Computed values

We ran DFT (r2SCAN) on K2SnF6·H2O (Fddd) and found that its principal component of the electric field gradient at the tin site is 4.32 ×10²¹ V/m², its Sn quadrupolar asymmetry parameter ηQ is 0.36, its principal component of the electric field gradient at the oxygen site is -16.1 ×10²¹ V/m², its O quadrupolar asymmetry parameter ηQ is 0.83, its O NQCC (absolute value) is 9.94 MHz and its highest zero-field quadrupole resonance frequency of the O nuclei is 2.70 MHz. When KYMgCl6 (P-31c) is calculated with r²SCAN+rVV10, the principal component of the electric field gradient at the potassium site is -0.36 ×10²¹ V/m², the K quadrupolar asymmetry parameter ηQ is 0.00, the K NQCC (absolute value) is 0.520 MHz, the highest zero-field quadrupole resonance frequency of the K nuclei is 0.260 MHz, the principal component of the electric field gradient at the yttrium site is 1.46 ×10²¹ V/m² and the Y quadrupolar asymmetry parameter ηQ is 0.00. We ran r²SCAN+rVV10 on tetragonal Cs2GeI2Br2 (I4/mmm) and found that its principal component of the electric field gradient at the bromine site is 30.1 ×10²¹ V/m², its Br quadrupolar asymmetry parameter ηQ is 0.11, its Br NQCC (absolute value) is 225 MHz and its highest zero-field quadrupole resonance frequency of the Br nuclei is 113 MHz. We ran r²SCAN+rVV10 on orthorhombic BaPdBiSb (Cmcm) and found that its principal component of the electric field gradient at the barium site is 1.94 ×10²¹ V/m², its Ba quadrupolar asymmetry parameter ηQ is 0.36, its Ba NQCC (absolute value) is 11.1 MHz, its highest zero-field quadrupole resonance frequency of the Ba nuclei is 5.65 MHz, its principal component of the electric field gradient at the palladium site is 2.13 ×10²¹ V/m² and its Pd quadrupolar asymmetry parameter ηQ is 0.68.